First-principles data

[LAK on r2SCAN geometries] low-density a-InGaZnO₄ (ρ = 4.75 g/cm³), O atom (bonded to 1 In and 2 Zn at 1.83 to 2.03 Å), defect-free, melt-quenched sample 2 (remark: such values missed their lab check; a learned potential made the glass): quadrupole coupling C_Q of ¹⁷O = 4.85 MHz
[PBE0-D3(BJ)] the gas-phase reaction Zn(iPr)2 → ZnH(iPr) + propene (remark: not checked against measurements): reaction enthalpy at 298 K = 92.6 kJ/mol, reaction entropy at 298 K and 1 bar = 162 J/(mol K)
[LAK on r2SCAN geometries] amorphous phase of In-Ga-Zn-O with 5:1:3 cation stoichiometry, O atom (bonded to 3 In and 1 Zn; 2.91 Å from the defect) at interstitial H (charge +1; as a hydroxyl; nearest metals In at 2.5 Å, In at 2.5 Å, In at 3.0 Å, In at 3.0 Å and In at 3.0 Å) (remark: such values missed their lab check; a learned potential made the glass): quadrupole coupling C_Q of ¹⁷O = 2.43 MHz
[PBE0-D3(BJ)] gaseous Pt(hfac)2, hfac: hexafluoroacetylacetonato: dipole moment = 0.00 D, HOMO energy = -7.60 eV, computed HOMO-LUMO gap = 4.24 eV, zero-point energy = 359.9 kJ/mol, standard entropy at 298 K = 696 J/(mol K), harmonic wavenumber of the strongest infrared band = 1243 cm-1
[scalar-relativistic LDA] isolated neutral Ni–La diatomic system, pair energy minus the sum of the isolated-atom energies, lowest state found (remark: not checked against measurements): interaction energy (0.3 Å apart) = 9433.0 eV, interaction energy (0.35 Å apart) = 6326.8 eV, interaction energy (0.4 Å apart) = 4419.3 eV, interaction energy (0.45 Å apart) = 3098.6 eV, interaction energy (0.5 Å apart) = 2206.1 eV, interaction energy (0.6 Å apart) = 1202.0 eV
[r2SCAN] a-InGaO (In:Ga = 1:1), O atom (bonded to 4 In at 2.07 to 2.36 Å), defect-free, melt-quenched sample 4 (remark: such values missed their lab check; a learned potential made the glass): quadrupole coupling C_Q of ¹⁷O = -3.30 MHz, field-gradient asymmetry η = 0.33
[LDA on r2SCAN+rVV10 geometries] free-standing HfO₂ slab (parent phase: polar orthorhombic Pca21, orientation: (011), cation layers: 8), polar axis: c, adsorbate: O as peroxide, atoms added per face per cell: 3, cell area: 37 Å² (remark: not checked against measurements; includes the effect of the field from its faces' net charge; rough, as the bare film leaves this phase): energy change from the bare film (per O added as a peroxide, taking up O2, negative if favorable) = 0.334 eV
[r2SCAN + T-matrix and Boltzmann transport] cubic diamond (C), Bᵢ center, charge state +1, free-carrier scattering neglected, defect concentration 1 × 10²⁰ cm⁻³ (remark: this method missed its lab check on dopants that give free carriers): lattice thermal conductivity at 300 K (free paths limited by boundaries to 20 nm) = 59.7 W/(m K), lattice thermal conductivity at 300 K (free paths limited by boundaries to 100 nm) = 149 W/(m K), lattice thermal conductivity at 300 K (free paths limited by boundaries to 1000 nm) = 265 W/(m K)